Simulation summary

formula	case	method	remark	NQCC C_Q for Ga-71 [MHz]
low-density amorphous InGaZnO4 (5.24 g/cm³)	Ga atom (bonded to 5 O at 1.88 to 1.96 Å), pristine structure from quench run 2	LAK on r2SCAN geometries	such values missed their lab check; a learned potential made the glass	13.8